## Cr5B2Ge in I4/mcm, neutral C interstitial, 32-atom cell, from the pure elements
r²SCAN results
defect formation energy: 1.7 eV

## Mg3Y3Zn2Al in P31m, neutral Zn vacancy, 27-atom cell, from the pure elements
GGA-PBEsol results
defect formation energy: 1.7 eV

## tetragonal Zn3AgAu12 in P4/mmm, no. 123, neutral Zn antisite on the Au site (site 5 of 5), 32-atom cell, from the pure elements
r2SCAN+SOC results
remark: doubtful: it includes the strain energy of another functional's geometry
defect formation energy: -0.1 eV

## orthorhombic AuK2Sb in Cmcm, no. 63, neutral Au antisite on the K site, 32-atom cell, from the pure elements
HSE results
remark: doubtful: it includes the strain energy of another functional's geometry
defect formation energy: 0.9 eV

## TaCo2B4 in Immm, neutral O interstitial, 35-atom cell, from the pure elements
DFT-LDA results
remark: doubtful: it includes the strain energy of another functional's geometry
defect formation energy: 2.3 eV

## GeCr2VSe6 in R3, neutral V vacancy, 40-atom cell, from the pure elements
MACE-MPA-0 (machine-learned potential) results
defect formation energy: 2.1 eV

## trigonal La2H2Cl3I in P3m1, no. 156, neutral interstitial Cl, 32-atom cell, from the pure elements
SevenNet-l3i5+D3(BJ) (machine-learned potential) results
defect formation energy: -0.2 eV

## monoclinic Al2Ga3InN6 in P2, no. 3, neutral In antisite on the Ga site (site 1 of 2), 24-atom cell, from the pure elements
AM05 results
remark: doubtful: it includes the strain energy of another functional's geometry
defect formation energy: 1.7 eV

## tetragonal Ga3Pt4CaSr2 in P-4m2, no. 115, neutral Sr monovacancy, 30-atom cell, from the pure elements
PET-OMat-S (machine-learned potential) results
defect formation energy: 2.5 eV

## tetragonal AlPtCoTi in I-4m2, no. 119, neutral Ti antisite on the Al site, 32-atom cell, from the pure elements
r²SCAN results
remark: doubtful: the cells may be in different spin or electronic states, so their differences needn't come from the stated change
defect formation energy: 0.9 eV

## orthorhombic HgCaSrP2 in Cmc21, no. 36, neutral P antisite on the Hg site, 30-atom cell, from the pure elements
HSE results
remark: doubtful: it includes the strain energy of another functional's geometry
defect formation energy: 1.9 eV

## tetragonal Al6GaYN8 in P-42m, no. 111, neutral N monovacancy (next to 3 Al and 1 Ga), 32-atom cell, from the pure elements
HSE results
remark: doubtful: it includes the strain energy of another functional's geometry
defect formation energy: 5.3 eV

## monoclinic Hf2BiNaO6 in C2/m, no. 12, neutral Na antisite on the Hf site, 30-atom cell, from the pure elements
GGA-PBEsol results
defect formation energy: 7.4 eV

## InAl3PAs3 in P3m1, neutral As vacancy (site 2 of 3), 32-atom cell, from the pure elements
HSE results
remark: doubtful: it includes the strain energy of another functional's geometry
defect formation energy: 4.4 eV

## orthorhombic BiIn2RuO8 in Cmmm, no. 65, neutral Ru antisite on the In site, 24-atom cell, from the pure elements
MACE-MPA-0 (machine-learned potential) results
defect formation energy: 1.1 eV

## Rb2OsF6 in Fm-3m, neutral F interstitial, 36-atom cell, from the pure elements
OFR2 results
remark: doubtful: it includes the strain energy of another functional's geometry
defect formation energy: -1.9 eV

## trigonal GaBAs2 in P3m1, no. 156, neutral Ga monovacancy (site 1 of 3), 48-atom cell, from the pure elements
PET-OMat-S (machine-learned potential) results
defect formation energy: 1.4 eV

## tetragonal AlPt2ScCa in I-4m2, no. 119, neutral Al monovacancy, 45-atom cell, from the pure elements
HSE results
remark: doubtful: it includes the strain energy of another functional's geometry
defect formation energy: 2.1 eV

## Y3Sc2GaN6 in Cm, neutral Ga-on-Sc antisite (site 1 of 2), 36-atom cell, from the pure elements
r2SCAN+rVV10 results
defect formation energy: 4.4 eV

## NiAu7 in Fm-3m, neutral Ni vacancy, 32-atom cell, Ni-rich
MACE-MPA-0 (machine-learned potential) results
defect formation energy: 0.1 eV

## monoclinic Li3H3N2 in Pm, no. 6, neutral N monovacancy (4-fold site), 32-atom cell, from the pure elements
PET-OMat-S+D3(BJ) (machine-learned potential) results
defect formation energy: 2.8 eV

## In3N2P in Cc, neutral N-on-P antisite, 36-atom cell, from the pure elements
MACE-MPA-0 (machine-learned potential) results
defect formation energy: 0.6 eV

## tetragonal AlAgPdPt in P4mm, no. 99, neutral Pt antisite on the Al site, 32-atom cell, from the pure elements
r²SCAN results
defect formation energy: 2.3 eV

## orthorhombic Cu4La3P4 in Immm, no. 71, neutral P monovacancy (5-fold site), 33-atom cell, from the pure elements
r²SCAN results
defect formation energy: 3.2 eV

## rhombohedral Ga2In2PSb3 in R-3m, no. 166, neutral In monovacancy, 32-atom cell, from the pure elements
GGA-PBEsol results
remark: doubtful
defect formation energy: 1.1 eV

## CaGeO3 in R-3, neutral Ca vacancy, 40-atom cell, from the pure elements
MACE-MPA-0 (machine-learned potential) results
defect formation energy: 6.8 eV

## hexagonal Bi3Ca5 in P63/mcm, no. 193, neutral Bi monovacancy, 32-atom cell, Ca-rich
r2SCAN+SOC results
remark: doubtful: it includes the strain energy of another functional's geometry
defect formation energy: 0.6 eV

## BaYMn4P4 in P4/mmm, neutral Mn vacancy, 40-atom cell, from the pure elements
HSE results
remark: doubtful: it includes the strain energy of another functional's geometry
defect formation energy: 0.0 eV

## tetragonal Cr5NbTa2N4 in P4mm, no. 99, neutral Cr monovacancy (site 3 of 5), 48-atom cell, from the pure elements
MACE-MPA-0 (machine-learned potential) results
defect formation energy: 2.3 eV

## monoclinic Ge7S2Se3Te2 in Cm, no. 8, neutral S antisite on the Te site (site 2 of 2), 42-atom cell, from the pure elements
DFT-LDA results
remark: doubtful: it includes the strain energy of another functional's geometry
defect formation energy: -0.2 eV

## Ga2Se3 in I41md, neutral Se vacancy (3-fold site), 40-atom cell, Ga-rich
r²SCAN results
defect formation energy: 1.2 eV

## tetragonal Co2LaBP in I4mm, no. 107, neutral B antisite on the P site, 25-atom cell, from the pure elements
HSE results
remark: doubtful: it includes the strain energy of another functional's geometry
defect formation energy: 1.9 eV